{"formula": "hydroxylated monoclinic HfO2(-111), with 2.3 terminal OH and 2.3 bridging OH per nm², after replacing 3.1 OH per nm² by Br", "case": "1.31 nm² cell", "xc": "r2SCAN+rVV10", "mean Bader charge (added Br bonded to 2 Hf) [e]": -0.68, "mean Br-Hf bond length (added Br bonded to 2 Hf) [Å]": 2.887}
{"formula": "initially bare MgO(100) surface at HBr coverage of 5.7 nm⁻²", "case": "1.41 nm² slab cell", "xc": "r2SCAN+rVV10", "remark": "a rebuilt layer, which a real surface needn't reach", "mean Bader charge (added H bonded to 1 O) [e]": 0.58, "mean H-O bond length (added H bonded to 1 O) [Å]": 0.991}
{"formula": "initially bare cubic TaN(100), after replacing 1.3 N per nm² by 3 Cl each", "case": "0.77 nm² cell", "xc": "r2SCAN+rVV10", "remark": "r2SCAN+rVV10's magnetism here may be an artefact; the starting surface has a lower form", "mean Bader charge (added Cl bonded to 1 Ta) [e]": -0.63, "mean Cl-Ta bond length (added Cl bonded to 1 Ta) [Å]": 2.367}
{"formula": "rearranged form of α-cristobalite SiO2(101) with NH2, after replacing 3.7 NH2 per nm² by Cl", "case": "1.63 nm² slab cell", "xc": "r2SCAN+rVV10", "remark": "the surface is metastable, as it has a lower form", "mean Bader charge (added Cl bonded to 1 Si) [e]": -0.79, "mean Cl-Si bond length (added Cl bonded to 1 Si) [Å]": 2.029}
{"formula": "initially bare bixbyite In2O3(111), after replacing 0.6 O per nm² by 2 Br each", "case": "1.78 nm² cell", "xc": "r2SCAN+rVV10", "mean Bader charge (added Br bonded to 3 In) [e]": -0.56, "mean Br-In bond length (added Br bonded to 3 In) [Å]": 2.847}
{"formula": "initially bare Si(111), with adatoms and rest atoms (2×2), after adsorbing 11.7 H per nm²", "case": "1.53 nm² cell", "xc": "r2SCAN+rVV10", "remark": "a rebuilt layer, which a real surface needn't reach", "mean Bader charge (added H bonded to 1 Si) [e]": -0.67, "mean H-Si bond length (added H bonded to 1 Si) [Å]": 1.491}
{"formula": "α-MoO3(010) (initially bare) at a coverage of 1.5 HF/nm²", "case": "1.29 nm² slab cell", "xc": "r2SCAN+rVV10", "remark": "the slab may be too thin", "mean Bader charge (added H bonded to 1 F) [e]": 0.75, "mean H-F bond length (added H bonded to 1 F) [Å]": 0.944}
{"formula": "initially bare m-ZrO2(-111) after adsorption of 6.8 HF/nm²", "case": "1.33 nm² slab cell", "xc": "r2SCAN+rVV10", "remark": "a rebuilt layer, which a real surface needn't reach", "mean Bader charge (added H bonded to 1 O) [e]": 0.64, "mean H-O bond length (added H bonded to 1 O) [Å]": 0.975}
{"formula": "HBr adsorbed on clean Ge(100)-p(2×2) with tilted dimers, 0.8 molecules nm⁻²", "case": "1.28 nm² slab cell", "xc": "r2SCAN+rVV10", "mean Bader charge (added Br bonded to 1 Ge) [e]": -0.49, "mean Br-Ge bond length (added Br bonded to 1 Ge) [Å]": 2.350}
{"formula": "α-Al2O3(0001) (initially bare) at a coverage of 10.2 HCl/nm²", "case": "1.37 nm² slab cell", "xc": "r2SCAN+rVV10", "remark": "a rebuilt layer, which a real surface needn't reach", "mean Bader charge (added H bonded to 1 O) [e]": 0.62, "mean H-O bond length (added H bonded to 1 O) [Å]": 0.973}
{"formula": "initially clean AlN(10-10) with 3.2 nm⁻² of N replaced, each by 3 F", "case": "0.93 nm² slab cell", "xc": "r2SCAN+rVV10", "mean Bader charge (added F bonded to 1 Al) [e]": -0.87, "mean F-Al bond length (added F bonded to 1 Al) [Å]": 1.641}
{"formula": "hydroxylated anatase TiO2(001) with 4.7 × 10¹⁴ terminal OH cm⁻² and 1.6 × 10¹⁴ adsorbed HF cm⁻²", "case": "1.28 nm² slab cell", "xc": "r2SCAN+rVV10", "remark": "a rebuilt layer, which a real surface needn't reach", "mean Bader charge (added H bonded to 1 O) [e]": 0.62, "mean H-O bond length (added H bonded to 1 O) [Å]": 0.967}